DFT results

Formula, Case, Functional, Remark, Intrinsic E_c from the steepest slope of the path (forward) [MV/cm], "Theoretical intrinsic coercivity from the steepest slope of the polarization-reversal path, backward [MV/cm]"
"HfO2 (polar orthorhombic, Pca2_1) co-doped with La on 12.5% and Ti on 6.25% of cation sites, with charge-compensating vacancies on 3.12% of the O sublattice", "zero stress, single Hf26La4Ti2O62 SQS, homogeneous polarization switching via Pbcm, O ions crossing the cation planes", PBEsol, the same calculation in r2SCAN+rVV10 missed its lab check; the polar phase is strongly distorted; includes an atom's hop to another site; real films switch at far lower fields, 21.2, 17.1